formula & symmetry & system & theory & remark & result \\
\hline
amorphous gallium zinc oxide with an atomic Ga:Zn ratio of 1:1 & - & O atom (bonded to 1 Ga and 2 Zn; 3.71 Å from the defect) at interstitial H (charge -1; as H on metal; nearest metals Zn at 1.7 Å, Zn at 1.7 Å, Zn at 3.2 Å, Ga at 3.3 Å and Ga at 3.3 Å) & HSE06 on r2SCAN geometries & such values missed their lab check; a learned potential made the glass; usually not the lowest form at this charge & C_Q(¹⁷O) 5.85 MHz \\
silicon & - & N(Si)-Niᵢ pair, μ_tot(q = +1) = 0 μB, μ_tot(q = 0) = 1 μB, q = 0 in a metastable atomic configuration & HISS & a lower electronic state was found; such values missed their lab check & vertical luminescence energy for conduction-band electron capture, initial defect charge +1 0.58 eV; vertical photoionization energy for electron emission from charge state 0 1.36 eV; vertical emission energy for radiative hole capture at charge state 0 0.06 eV; optical ionization energy (vertical) for hole detrapping from charge +1 0.84 eV \\
Ru₂Al₃ & I4/mmm & C bound to the Al vacancy, energetically preferred site on the aluminum sublattice, carbon adjacent to 4 Ru and 1 Al & r2SCAN meta-GGA & - & net Bader charge of carbon -1.02 e; volume of the C atom's Bader basin 10.1 Å^3 \\
bare Au(111) & - & ordered monolayer of the alkyne C6H10 (R-C≡CH → RCC* + ½ H2, R = butyl), 4.58 molecules per nm², 1 per cell & rev-vdW-DF2 & this kind of calculation missed its lab check; such changes were mostly too negative; without the herringbone reconstruction & coating-induced work function change -2.18 eV \\
perovskite SrZrO₃:K with 2 K on Sr sites and 1 O vacancy in a 8-formula-unit supercell & - & lowest-energy configuration found, zero stress, space group Pm, pseudocubic axes with a ≤ b ≤ c & DFT (PBEsol) & not checked against measurements; includes local shifts around the defects & average a-axis polar displacement of zirconium atoms 0.017 Å; site-averaged Zr polar displacement δ_b 0.008 Å; average polar displacement of Zr along c 0.000 Å \\
AuAl2 & Fm-3m & He trapped at a vacancy of Au, He next to 8 Al and 5 Au & RPBE on rescaled r2SCAN geometries & not checked against measurements; a site further from the vacancy may bind it more & interstitial He–vacancy binding energy without zero-point correction (positive = attractive) -0.09 eV; energy released when the vacancy captures an interstitial He atom (positive if exothermic, with r²SCAN zero-point correction) -0.09 eV \\
monoclinic zirconia & P2₁/c & Ge(Zr)-Ta(Zr) pair, charge 0, spin 1/2, about C1 symmetry, nucleus: O with 1 Ta at 2.07 Å and 2 Zr at 2.12 to 2.20 Å, 2.61 Å from the atom with the most spin & PBEsol on HSE06 geometries & this charge is never the stable one & isotropic ¹⁷O HFCC -41.6 MHz; electron–nuclear dipolar coupling constant T for ¹⁷O (A∥ = A_iso + 2T) -7.51 MHz; ¹⁷O C_Q -1.10 MHz; net spin within the atom's Voronoi cell 0.063 electrons \\
diffusion of the pair of substitutional Cl and a vacancy on Ru sites along the Σ5 (210)[001] symmetric tilt grain boundary in CsCl-type RuAl & - & - & RPBE & not checked against measurements & segregation energy relative to the same defect in bulk RuAl (negative = favourable) -1.57 eV \\